{"compound": "cobalt", "space_group": "#225", "system": "suspended (111)-oriented film, 4 nm in thickness,, 20 atomic layers thick, [1-21] transport direction, T = 300 K", "method": "DFT-PBEsol", "remark": "not checked against measurements; a lower magnetic state may have been missed", "ballistic conductance per unit width G/W [G₀/nm]": 65.6, "specific ballistic conductance Gb/A [×10¹⁵ S/m²]": 1.27, "bulk-normalized ballistic conductance per area": 0.759, "electrical conductivity normalized to the bulk value for the same constant relaxation time": 0.778, "relative contribution of the majority spin channel to the total ballistic conductance [%]": 38}
{"compound": "copper dialuminide", "space_group": "#140", "system": "suspended (100)-oriented film, 0.8 nm in thickness,, [010] transport at 300 K, 8-atomic-layer slab with two Al-terminated surfaces, each cleaved 1.09 Å above the underlying Al layer, top side carrying an ordered H adlayer of 3.5 × 10¹⁴ atoms/cm²", "method": "PBEsol on rescaled r2SCAN geometries", "remark": "not checked against measurements", "ballistic conductance per unit width G/W [G₀/nm]": 7.63, "specific ballistic conductance Gb/A [×10¹⁵ S/m²]": 0.737, "bulk-normalized ballistic conductance per area": 0.773, "electrical conductivity normalized to the bulk value for the same constant relaxation time": 0.593, "fraction of the adsorbate-free film's ballistic conductance along the same lattice direction": 0.967}
{"compound": "palladium monosilicide", "space_group": "#62", "system": "suspended (010)-oriented film, 0.86 nm in thickness,, 5 atomic layers thick, [001] transport direction, T = 300 K", "method": "RPBE on rescaled r2SCAN geometries", "remark": "not checked against measurements", "ballistic conductance per unit width G/W [G₀/nm]": 3.97, "specific ballistic conductance Gb/A [×10¹⁵ S/m²]": 0.353, "bulk-normalized ballistic conductance per area": 0.799, "electrical conductivity normalized to the bulk value for the same constant relaxation time": 0.427}